First-principles data

ordered Cs$_{0.5}$Li$_{0.5}$I in #129; rev-vdW-DF2; elastic constant C44 2.98 GPa
AuBi2Te in R-3m; PET-OMat-S (machine-learned potential); elastic constant C44 35.17 GPa; Poisson's ratio (Hill average) 0.366; longitudinal speed of sound in a polycrystal 2.704 km/s; transverse speed of sound in a polycrystal 1.245 km/s; elastic Debye temperature 134.5 K
SrLaIr$_2$Ga$_2$ intermetallic in #164; SevenNet-0 (machine-learned potential); elastic constant C44 10.93 GPa; Poisson's ratio (Hill average) 0.445; longitudinal speed of sound in a polycrystal 3.166 km/s; transverse speed of sound in a polycrystal 0.996 km/s; elastic Debye temperature 117.6 K
copper manganese telluride Cu$_4$MnTe$_4$ in #121; PET-OMat-S (machine-learned potential); elastic constant C44 19.42 GPa; highest zone-centre vibration of the computed cell 197.3 cm⁻¹; Poisson's ratio (Hill average) 0.359; longitudinal speed of sound in a polycrystal 3.378 km/s; transverse speed of sound in a polycrystal 1.586 km/s; elastic Debye temperature 185.1 K
Mn3Sn2 in R-3m; MACE-MPA-0 (machine-learned potential) (remark: not the ground state); elastic constant C44 36.69 GPa; Poisson's ratio (Hill average) 0.170; longitudinal speed of sound in a polycrystal 3.728 km/s; transverse speed of sound in a polycrystal 2.350 km/s; elastic Debye temperature 297.7 K
Co$_3$Cu intermetallic in #123; PET-OMat-S (machine-learned potential); elastic constant C44 123.5 GPa; Poisson's ratio (Hill average) 0.297; longitudinal speed of sound in a polycrystal 5.559 km/s; transverse speed of sound in a polycrystal 2.988 km/s; elastic Debye temperature 445.1 K
Co$_3$Ni$_5$Cu$_2$ intermetallic in #156; EAM (force field); elastic constant C44 52.63 GPa; Poisson's ratio (Hill average) 0.311
Ti$_5$MnRh$_4$ intermetallic in #123; PET-OMat-S (machine-learned potential); elastic constant C44 57.38 GPa; Poisson's ratio (Hill average) 0.365; longitudinal speed of sound in a polycrystal 5.608 km/s; transverse speed of sound in a polycrystal 2.588 km/s; elastic Debye temperature 355.2 K
ordered In$_{0.8}$Ga$_{0.2}$As in #119; MACE-MPA-0 (machine-learned potential); elastic constant C44 32.75 GPa; Poisson's ratio (Hill average) 0.319; Vickers hardness (empirical estimate) 3.334 GPa; longitudinal speed of sound in a polycrystal 3.974 km/s; transverse speed of sound in a polycrystal 2.049 km/s; elastic Debye temperature 223.5 K
Cs$_2$NiPdC$_4$N$_4$Br$_2$ in #139; r2SCAN meta-GGA; elastic constant C44 2.44 GPa; largest spin moment on one atom 1.596 μB; energy of mixing from CsNiC2N2Br and CsPdC2N2Br in the I4/mmm structure -41.59 meV/atom; Poisson's ratio (Hill average) 0.342
zirconium nickel silicide ZrNi$_2$Si in #194; MACE-MPA-0 (machine-learned potential); elastic constant C44 95.30 GPa; Poisson's ratio (Hill average) 0.271; longitudinal speed of sound in a polycrystal 6.534 km/s; transverse speed of sound in a polycrystal 3.664 km/s; elastic Debye temperature 503.7 K
Al$_2$CS in #122; PET-OMat-S+D3(BJ) (machine-learned potential); elastic constant C44 98.45 GPa; Poisson's ratio (Hill average) 0.256; longitudinal speed of sound in a polycrystal 8.804 km/s; transverse speed of sound in a polycrystal 5.045 km/s; elastic Debye temperature 675.3 K